Simulation summary

ωB97M-V/SMD//B3LYP-D4 predicts that the first transition state in the aqueous cleavage of the In-O bond of [In(OH)3-OSi(OH)3]⁻ (a cluster model of a silicate of In) by HF with H3O⁺ (3 further explicit waters, etchant at 1 mol/L, its parts already together, a path on which the metal first binds the new group; at this point: In-F forms) has a In-O Wiberg bond order (bond to the leaving group) of 0.45 and a In-F Wiberg bond order (forming bond) of 0.15.
ωB97M-V/SMD//B3LYP-D4 predicts that TS2 of the H$_{2}$O$_{2}$-mediated In-O bond cleavage in water for the In$_{2}$O$_{3}$ model cluster In(OH)$_{2}$(H$_{2}$O)-OIn(OH)$_{2}$(H$_{2}$O), with no O-O cleavage in H$_{2}$O$_{2}$ (3 further explicit waters, etchant at 1 mol/L, a path on which the metal first binds the new group; at this point: In-O breaks) has a In-O Wiberg bond order (bond to the leaving group) of 0.09, an intrinsic atomic orbital charge on the central In of 1.56 e and an intrinsic atomic orbital charge on the leaving O of -0.91 e.